First-principles data

Calculations on the second transition state in the aqueous cleavage of the Ga-O bond of Ga(OH)2(H2O)-OSi(OH)3 (a cluster model of a silicate of Ga) by F⁻ (3 further explicit waters, etchant at 1 mol/L, a path on which the metal first binds the new group; at this point: Ga-O breaks and 2 H transfers) with B3LYP-D4/C-PCM yield a Ga–O distance to the leaving group of 2.147 Å and a magnitude of the imaginary frequency ν‡ of 1051 cm^-1.